Compound & Symmetry & Case & Functional & Result \\
\hline
Sn5(PO4)6 & R3 & - & r²SCAN & stabilization energy due to electron self-trapping 1.35 eV; self-trapped electron level depth 3.12 eV; depth of the small electron polaron state localised on tin 3.12 eV \\
lithium scandium zirconium nitride Li2Sc2Zr5N8 & P3m1 & - & r²SCAN & formation enthalpy -1.81 eV/atom \\
barium vanadium selenide Ba3VSe5 & I4/mcm & - & r2SCAN+D4 & shear modulus 21 GPa; Young's modulus 53 GPa \\
praseodymium hafnium sulfide Pr2HfS5 & Pnma & - & r²SCAN & formation enthalpy -2.19 eV/atom \\
Ru16B16H & P-6m2 & NSP calculation & r²SCAN & formation enthalpy -0.15 eV/atom \\
V7Mn6Fe2 intermetallic & P4/mmm & - & r²SCAN & total magnetic moment per atom 0.30 Bohr magnetons per atom \\
SrLaAlGeO6 & R3 & (11-23) surface & r²SCAN & γ_surf 1.44 J m⁻² \\
copper aluminum selenide Cu6Al19Se32 & Cm & (100) slab & r²SCAN & F adsorption energy (r2SCAN) -2.72 eV \\
Ni2ZnGa intermetallic & Fm-3m & - & r²SCAN & total magnetic moment per atom 0.00 Bohr magnetons per atom \\
yttrium rhodium selenide Y8RhSe7 & Cmmm & (110) slab & r²SCAN & γ_surf 0.84 J m⁻² \\
Ta2MnCo3 intermetallic & R-3m & - & r²SCAN & V/N 12.8 Å³ per atom \\
Li4Bi3SbSe8 & R-3m & - & DD-r2SCANH with spin-orbit coupling & calculated electronic band gap 1.46 eV \\
Ru2NbIn intermetallic & Fm-3m & - & r²SCAN & ρ 10.68 g/cm³; ΔE vs. competing phases -92 meV atom⁻¹; cohesive energy per atom 5.72 eV/atom \\
LiCuAl2Se4 & Pc & - & r2SCAN+rVV10 & ρ 4.14 g/cm³; ΔE vs. competing phases 9 meV atom⁻¹; cohesive energy per atom 3.99 eV/atom \\
RbAsS3 & Immm & - & r2SCAN+rVV10 & total magnetic moment per atom 0.00 Bohr magnetons per atom \\
CaSc2TeO7 & Cmcm & - & r²SCAN & shear modulus 95 GPa; Young's modulus 237 GPa \\